Computed values

We ran HSE03 on the (010) surface of monoclinic InSeO3F (No. 11) (10.2 Å film) and found that its ionization potential (IP) is 7.74 eV.
We ran DFT-HSE06 on orthorhombic CsTl2NbTe2Se2 (No. 42) and found that its theoretical band gap Eg is 1.99 eV.